{"formula": "RbTaBr6", "sg": "R-3m", "xc": "r²SCAN", "remark": "doubtful: two programs disagree under PBEsol", "electron effective mass m* [m₀]": 1.54}
{"formula": "Hg2Cd3S3Se2", "sg": "R3m", "xc": "r²SCAN", "electron effective mass m* [m₀]": 0.05}
{"formula": "zinc blende beryllium sulphide", "sg": "F-43m", "case": "under biaxial strain of +2% in the (001) plane", "xc": "PBEsol+D3(BJ)", "electron effective mass m* [m₀]": 0.37}
{"formula": "Cs2GeTe2", "sg": "Ibam", "xc": "GGA-PBEsol", "electron effective mass m* [m₀]": 1.03}